Simulation summary

* Ti12PtAl3 (P4/mmm): r2SCAN mean Bader effective charge Q_B of Ti 0.57 e, mean Bader effective charge Q_B of Pt -2.73 e, mean Bader effective charge Q_B of Al -1.38 e
* LiBiMnF6 (P-31c): r2SCAN+U mean Bader effective charge Q_B of Li 0.92 e, mean Bader effective charge Q_B of Bi 2.28 e, mean Bader effective charge Q_B of Mn 1.65 e, mean Bader effective charge Q_B of F -0.81 e
* SrCaNi2In4 (Amm2): r2SCAN mean Bader effective charge Q_B of Sr 1.31 e, mean Bader effective charge Q_B of Ca 1.37 e, mean Bader effective charge Q_B of Ni -0.77 e, mean Bader effective charge Q_B of In -0.29 e
* AuScS2 (R3m): r2SCAN mean Bader effective charge Q_B of Au 0.23 e, mean Bader effective charge Q_B of Sc 1.84 e, mean Bader effective charge Q_B of S -1.04 e
* NiZn (C2/m): r2SCAN mean Bader effective charge Q_B of Ni -0.22 e, mean Bader effective charge Q_B of Zn 0.22 e
* Li2CeMgSe4 (P2/m): r2SCAN mean Bader effective charge Q_B of Li 0.91 e, mean Bader effective charge Q_B of Ce 1.85 e, mean Bader effective charge Q_B of Mg 1.68 e, mean Bader effective charge Q_B of Se -1.34 e
* GdZn3N3 (P63/mmc): r2SCAN mean Bader effective charge Q_B of Gd 1.85 e, mean Bader effective charge Q_B of Zn 1.01 e, mean Bader effective charge Q_B of N -1.63 e
* Ca2Ag3Ge (Fmmm): r2SCAN mean Bader effective charge Q_B of Ca 1.42 e, mean Bader effective charge Q_B of Ag -0.67 e, mean Bader effective charge Q_B of Ge -0.84 e
* In2GaI5 (Cm): r2SCAN+rVV10 mean Bader effective charge Q_B of In 0.64 e, mean Bader effective charge Q_B of Ga 1.04 e, mean Bader effective charge Q_B of I -0.46 e
* FrSn5Cl11 (C2/m): r2SCAN+rVV10 mean Bader effective charge Q_B of Fr 0.89 e, mean Bader effective charge Q_B of Sn 1.33 e, mean Bader effective charge Q_B of Cl -0.69 e
* Cs3CoBr5 (I4/mcm): r2SCAN+U+rVV10 mean Bader effective charge Q_B of Cs 0.84 e, mean Bader effective charge Q_B of Co 1.07 e, mean Bader effective charge Q_B of Br -0.72 e
* Ca2YAg3 (P4/mmm): r2SCAN mean Bader effective charge Q_B of Ca 1.34 e, mean Bader effective charge Q_B of Y 1.60 e, mean Bader effective charge Q_B of Ag -1.42 e
* Li2IBr (P3m1): r2SCAN+rVV10 mean Bader effective charge Q_B of Li 0.90 e, mean Bader effective charge Q_B of I -0.88 e, mean Bader effective charge Q_B of Br -0.91 e
* PdAg2Au (I4/mmm): r2SCAN mean Bader effective charge Q_B of Pd -0.10 e, mean Bader effective charge Q_B of Ag 0.18 e, mean Bader effective charge Q_B of Au -0.27 e
* Mn13Al4Sb2Si2O28 (C2/m): r2SCAN+U mean Bader effective charge Q_B of Mn 1.53 e, mean Bader effective charge Q_B of Al 2.56 e, mean Bader effective charge Q_B of Sb 3.03 e, mean Bader effective charge Q_B of Si 3.31 e, mean Bader effective charge Q_B of O -1.53 e
* Ca4PbS5 (C2/m): r2SCAN mean Bader effective charge Q_B of Ca 1.52 e, mean Bader effective charge Q_B of Pb 1.06 e, mean Bader effective charge Q_B of S -1.43 e
* Mg5IrAg4 (P4/mmm): r2SCAN mean Bader effective charge Q_B of Mg 1.57 e, mean Bader effective charge Q_B of Ir -2.14 e, mean Bader effective charge Q_B of Ag -1.43 e
* RhVO4 (rhodium vanadate) (Cmmm): r2SCAN mean Bader effective charge Q_B of Rh 1.62 e, mean Bader effective charge Q_B of V 2.29 e, mean Bader effective charge Q_B of O -0.98 e
* K2PbCdF6 (P21/c): r2SCAN mean Bader effective charge Q_B of K 0.89 e, mean Bader effective charge Q_B of Pb 1.59 e, mean Bader effective charge Q_B of Cd 1.49 e, mean Bader effective charge Q_B of F -0.81 e
* Pr6Fe13Bi (I4/mcm): r2SCAN mean Bader effective charge Q_B of Pr 1.05 e, mean Bader effective charge Q_B of Fe -0.34 e, mean Bader effective charge Q_B of Bi -1.84 e
* Ti3BO (Cmcm): r2SCAN mean Bader effective charge Q_B of Ti 1.18 e, mean Bader effective charge Q_B of B -2.06 e, mean Bader effective charge Q_B of O -1.47 e
* HfNbIr2 (P4/mmm): r2SCAN mean Bader effective charge Q_B of Hf 1.68 e, mean Bader effective charge Q_B of Nb 1.27 e, mean Bader effective charge Q_B of Ir -1.48 e
* Sr2Au3Sn6 (P-62m): r2SCAN mean Bader effective charge Q_B of Sr 1.43 e, mean Bader effective charge Q_B of Au -1.14 e, mean Bader effective charge Q_B of Sn 0.09 e
* Ba4RhS (C2/m): r2SCAN+rVV10 mean Bader effective charge Q_B of Ba 0.84 e, mean Bader effective charge Q_B of Rh -1.86 e, mean Bader effective charge Q_B of S -1.49 e